First-principles data

crystal; space group; system; theory; remark; result
ordered Sn0.5Ge0.5N; Ima2; +1.5% equibiaxial strain in (010); PBE; -; "hole effective mass (harmonic mean over directions) 0.662 m_e; ΔE vs. the undeformed cell 4.240 meV atom⁻¹; average in-plane stress (tensile positive) 3.253 GPa"
Ba3SeTe2; P3m1; ordering with P3m1 symmetry, 31% of pairs unlike; PBE; -; hole effective mass (harmonic mean over directions) 0.879 m_e
LaYAl2O6; I-42m; -; optB86b-vdW; -; hole effective mass (harmonic mean over directions) 1.091 m_e
ordered Ba0.5Sr0.5HfO3; Amm2; -; mBJ; doubtful; hole effective mass (harmonic mean over directions) 1.436 m_e
HgZnS2; P63mc; at 1.5 GPa; GLLB-SC; -; hole effective mass (harmonic mean over directions) 0.326 m_e
BaCaYBiO6; F-43m; -; vdW-DF; doubtful; hole effective mass (harmonic mean over directions) 1.421 m_e
Ga2AlPAs2; C2; -; PBEsol; -; hole effective mass (harmonic mean over directions) 0.174 m_e
AlB3N4; Pmm2; at 1.5 GPa; rev-vdW-DF2; doubtful; hole effective mass (harmonic mean over directions) 1.127 m_e
SrPbZr2O6; I-42m; +3% biaxial strain in the (001) plane, other dimensions held; mBJ; -; hole effective mass (harmonic mean over directions) 1.971 m_e
InAl3O6; R-3; R3 order with 12% unlike pairs; PBE; -; hole effective mass (harmonic mean over directions) 1.868 m_e
CuSbTe2; Pnma; -; LDA+U; -; hole effective mass (harmonic mean over directions) 0.493 m_e
KBiZrTiO6; Cm; -; PBE; -; hole effective mass (harmonic mean over directions) 0.979 m_e